DFT results

amorphous Al$_{2}$O$_{3}$ with 7.2 OH/nm², reaction O-H* + AlMe3 → O-AlMe2* + CH4 (AlMe3 = trimethylaluminium), 1.11 nm² cell by r2SCAN+rVV10 (remark: one patch of a glass that a learned potential made; the slab has a lower form) => Al-O distance of the bond formed in the reaction, in the product geometry 1.84 angstrom